First-principles data

At the HSE06 level, the neutral Ge vacancy (VGe) (5-fold site) in tetragonal Ir5Ge7 [I4mm] (in the germanium-rich limit, using a cell of 36 atoms) (remark: doubtful: it includes the strain energy of another functional's geometry) shows an E_form of 2.50 eV.
At the AM05 level, the neutral Mg vacancy (VMg) (next to 4 In and 6 Mg) in trigonal Mg7In2Ga [P3m1] (relative to the pure elements, supercell of 70 atoms) (remark: doubtful: it includes the strain energy of another functional's geometry) shows an E_form of 0.40 eV.
At the PET-OMat-S (machine-learned potential) level, the neutral Zn vacancy (VZn) (site 3 of 3) in monoclinic MgZnSe2 [Cm] (relative to the pure elements, supercell of 24 atoms) shows an E_form of 3.47 eV.
According to AM05, a neutral In-on-Te antisite defect (InTe) in hexagonal Y10In3Te3 [P-62m] (relative to the pure elements, supercell of 32 atoms) (remark: doubtful: it includes the strain energy of another functional's geometry) has an E_form of 1.50 eV.